DFT results

one-electron, one-H⁺ reduction of [WOCl2(OH)(H2O)2] to [WCl2(OH)2(H2O)2] in aqueous solution by ωB97M-V/SMD//B3LYP-D4 with 12 explicit outer waters (remark: the method's mean absolute error on like measurements is 0.19 V) => E°_red (vs. SHE) -0.46 V